Computed values

Compound	Symmetry	Case	Theory	Energy relative to the unstrained cell [meV/atom]	Uniaxial stress, positive in tension [GPa]
In6As3SbP2	P31m, No. 157	uniaxial strain ∥ [0001]: -3%	r2SCAN	8.489	-3.165